Formula, Case, Functional, Remark, Segregation energy from a substitutional site in bulk Rh (negative if bound) [eV]
Cu segregated at the Σ3 (112)[1-10] symmetric tilt grain boundary in fcc Rh, "replacing Rh at the most open boundary site, coverage of one solute atom per 0.71 nm²", DFT-r2SCAN, this method missed its lab check, -0.06